Calculated properties

r2SCAN shifted to the HSE06 gap run on burpalite (ZrCaNa2Si2O7F2) finished: n(0) = 1.62, high-frequency relative permittivity = 2.63, refractive index at 589 nm = 1.64, optical birefringence (λ → ∞) = 0.007, birefringence value (Δn) at λ = 589 nm = 0.008, Abbe number = 58